Calculated properties

At the DFT-r2SCAN level, Ba2CuGa7 [No. 99] shows an electrons per atom (filled shells, Ba 5p) of 5.9, a band centre from the Fermi level (filled shells, Ba 5p) of -13.36 eV, an electrons per atom (filled shells, Cu 3d) of 9.7, a band centre from the Fermi level (filled shells, Cu 3d) of -3.02 eV, an electrons per atom (filled shells, Ga 4s) of 1.2 and a band centre from the Fermi level (filled shells, Ga 4s) of -6.03 eV. According to DFT-r2SCAN, Ti4Ni5Cu [No. 123] has an electrons per atom (filled shells, Ti 3d) of 2.9, a band centre from the Fermi level (filled shells, Ti 3d) of -2.43 eV, an electrons per atom (filled shells, Ni 3d) of 8.8, a band centre from the Fermi level (filled shells, Ni 3d) of -2.45 eV, an electrons per atom (filled shells, Cu 3d) of 9.7 and a band centre from the Fermi level (filled shells, Cu 3d) of -3.21 eV. According to r²SCAN+rVV10, Rb2Au2SeS [No. 38] has an electrons per atom (filled shells, S 3p) of 4.9 and a band centre from the valence band top (filled shells, S 3p) of -2.65 eV. According to DFT-r2SCAN, La2PdPt3Si4 [P-4m2] has an electrons per atom (filled shells, La 5d) of 2.3, a band centre from the Fermi level (filled shells, La 5d) of -2.91 eV, an electrons per atom (filled shells, La 4f) of 0.2, a band centre from the Fermi level (filled shells, La 4f) of -2.34 eV, an electrons per atom (filled shells, Pd 4d) of 9.2 and a band centre from the Fermi level (filled shells, Pd 4d) of -3.76 eV. According to DFT-r2SCAN, Sc3Pd4Zn4 [No. 71] has an electrons per atom (filled shells, Sc 3d) of 1.8, a band centre from the Fermi level (filled shells, Sc 3d) of -2.15 eV, an electrons per atom (filled shells, Pd 4d) of 9.5, a band centre from the Fermi level (filled shells, Pd 4d) of -3.51 eV, an electrons per atom (filled shells, Zn 3d) of 10 and a band centre from the Fermi level (filled shells, Zn 3d) of -7.41 eV. According to DFT-r2SCAN, Ba4ZnIn2 [I4/mmm] has an electrons per atom (filled shells, Ba 5p) of 6.0, a band centre from the Fermi level (filled shells, Ba 5p) of -14.20 eV, an electrons per atom (filled shells, Zn 3d) of 10, a band centre from the Fermi level (filled shells, Zn 3d) of -7.18 eV, an electrons per atom (filled shells, In 5s) of 1.7 and a band centre from the Fermi level (filled shells, In 5s) of -4.93 eV. According to DFT-r2SCAN, V2W5Mo [No. 55] has an electrons per atom (filled shells, V 3d) of 3.9, a band centre from the Fermi level (filled shells, V 3d) of -1.76 eV, an electrons per atom (filled shells, W 5d) of 5.0, a band centre from the Fermi level (filled shells, W 5d) of -2.73 eV, an electrons per atom (filled shells, Mo 4d) of 5.3 and a band centre from the Fermi level (filled shells, Mo 4d) of -2.52 eV. At the r²SCAN+rVV10 level, (N2H5)2(C6O4Cl2) [No. 14] shows an electrons per atom (filled shells, C 2p) of 2.2, a band centre from the valence band top (filled shells, C 2p) of -5.77 eV, an electrons per atom (filled shells, H 1s) of 0.4, a band centre from the valence band top (filled shells, H 1s) of -7.95 eV, an electrons per atom (filled shells, O 2p) of 4.6 and a band centre from the valence band top (filled shells, O 2p) of -3.87 eV. According to DFT-r2SCAN, Y2Nb4Al3C3 [No. 15] has an electrons per atom (filled shells, C 2p) of 3.1 and a band centre from the Fermi level (filled shells, C 2p) of -3.83 eV. According to DFT-r2SCAN, La4RuSn2 [No. 12] has an electrons per atom (filled shells, Sn 5s) of 1.4, a band centre from the Fermi level (filled shells, Sn 5s) of -7.11 eV, an electrons per atom (filled shells, Sn 5p) of 2.9 and a band centre from the Fermi level (filled shells, Sn 5p) of -1.79 eV. At the DFT-r2SCAN level, CsTeF5 [No. 62] shows an electrons per atom (filled shells, Cs 5p) of 6.0, a band centre from the valence band top (filled shells, Cs 5p) of -5.16 eV, an electrons per atom (filled shells, Te 5s) of 1.5, a band centre from the valence band top (filled shells, Te 5s) of -7.41 eV, an electrons per atom (filled shells, Te 5p) of 1.5 and a band centre from the valence band top (filled shells, Te 5p) of -4.46 eV. According to DFT-r2SCAN, TiRhAl [No. 194] has an electrons per atom (filled shells, Ti 3d) of 2.9, a band centre from the Fermi level (filled shells, Ti 3d) of -1.87 eV, an electrons per atom (filled shells, Rh 4d) of 8.4, a band centre from the Fermi level (filled shells, Rh 4d) of -3.01 eV, an electrons per atom (filled shells, Al 3p) of 2.3 and a band centre from the Fermi level (filled shells, Al 3p) of -3.22 eV. At the DFT-r2SCAN level, ScMgPt2Ga4 [No. 38] shows an electrons per atom (filled shells, Sc 3d) of 1.8, a band centre from the Fermi level (filled shells, Sc 3d) of -2.32 eV, an electrons per atom (filled shells, Pt 5d) of 9.0, a band centre from the Fermi level (filled shells, Pt 5d) of -4.04 eV, an electrons per atom (filled shells, Ga 4s) of 1.2 and a band centre from the Fermi level (filled shells, Ga 4s) of -6.95 eV. According to DFT-r2SCAN, LaPtCuAl5 [No. 44] has an electrons per atom (filled shells, Cu 3d) of 9.7, a band centre from the Fermi level (filled shells, Cu 3d) of -4.17 eV, an electrons per atom (filled shells, Al 3p) of 2.2 and a band centre from the Fermi level (filled shells, Al 3p) of -3.74 eV. According to DFT-r2SCAN, BaY2Rh9 [No. 166] has an electrons per atom (filled shells, Ba 5p) of 5.9, a band centre from the Fermi level (filled shells, Ba 5p) of -12.65 eV, an electrons per atom (filled shells, Y 4d) of 1.9, a band centre from the Fermi level (filled shells, Y 4d) of -2.30 eV, an electrons per atom (filled shells, Rh 4d) of 8.3 and a band centre from the Fermi level (filled shells, Rh 4d) of -2.40 eV. According to DFT-r2SCAN, Li2Mg2NiRhIn2 [No. 115] has an electrons per atom (filled shells, In 5p) of 3.0 and a band centre from the Fermi level (filled shells, In 5p) of -2.61 eV.